MACE-MPA-0+D3(BJ) (machine-learned potential) gives RbKCdO2 in I4mm a ΔH_f of -1.2 eV per atom. DFT (r2SCAN) predicts that AlGa4InN6 in P3, trigonal (ε_[0001] = -1%, uniaxial) has a strong-absorption onset (α = 10 μm⁻¹) of 3.810 eV, an optical reflectance for 589 nm light of 18.03 %, a n(589 nm) of 2.476, an optical extinction coefficient at a wavelength of 589 nm of 0.002, a n(193 nm) of 2.728 and an optical extinction coefficient at a wavelength of 193 nm of 1.096. DFT-PBEsol gives Na2MgZrSeS3 in Pm a crystal density of 3.407 g/cm^3, a mean nearest-neighbour (NN) spacing of 2.640 angstrom, a lattice constant a of 6.525 angstrom, a b-axis length of 3.789 angstrom, a unit-cell edge length c of 6.986 angstrom and a lattice parameter β (conventional cell) of 108.2 deg. HSE06+D3(BJ) gives C12H32N2S9 in C2, monoclinic an average volume per atom of 12 A^3/atom. rVV10 predicts that C6H4BCl3N2Se in C2/m, monoclinic (P = 4.5 GPa) has a lowest zone-center optical phonon frequency (negative if imaginary) of 71.77 cm⁻¹. DFT (r2SCAN) gives In3Rh2Ru in I4/mmm, tetragonal (ordered I4/mmm structure with 56% unlike-atom pairs) a crystal density of 10.94 g/cm^3, a mean nearest-neighbour (NN) spacing of 2.766 angstrom, a lattice constant a of 4.527 angstrom and a unit-cell edge length c of 19.29 angstrom. OFR2 gives dihafnium silicide in I4/mcm, tetragonal an average volume per atom of 18 A^3/atom. DFT (r2SCAN) predicts that HfLu2SrO6 in R-3, rhombohedral ((0001) biaxial strain, ε = -2%) has an electron effective mass m* of 0.46 mₑ. r2SCAN+D3(BJ) gives C2N4O4Se3 in C2/c, monoclinic a m_h* (harmonic average over directions) of 3.991 mₑ. MVS predicts that HfZr2Pt4Ge4 in Immm (remark: doubtful: the average over energy may be far from the value at the Fermi level itself, and can even change the other way) has a N(E) within ~0.4 eV of E_F of 0.314 states/eV per atom. rVV10 predicts that C18H15NO2 in P21 (remark: doubtful: the cell isn't fully relaxed) has an electron effective mass m* of 2.60 mₑ. GFN1-xTB (tight binding) predicts that Ga3Al5P7As in R3m (+1.5% biaxial strain in the (0001) plane) has an average volume per atom of 22 A^3/atom. DFT-PBEsol predicts that NbIrCoAl in P42/mmc has a ΔH_f of -0.5 eV per atom. DFT-PBEsol predicts that GaAlNb6C2 in Amm2, orthorhombic has a N(E) within ~0.2 eV of E_F of 0.433 states/eV per atom. PBEsol+SOC gives Co6NiGe in P-6m2, hexagonal ((0001) biaxial strain, ε = -1.5%) a N(E) within ~0.2 eV of E_F of 1.208 states/eV per atom, a largest atomic spin magnetic moment of 1.439 μB and a largest single-atom μ_orb (magnitude) of 0.069 μB. PET-MAD-S 1.6+D3(BJ) (machine-learned potential) predicts that Ga2Sc3N5 in I-4m2, tetragonal ((001) biaxial strain, ε = -1.2%) has an E_strained − E_unstrained of 2.206 meV per atom and a mean in-plane normal stress in the tension-positive convention of -2.299 GPa.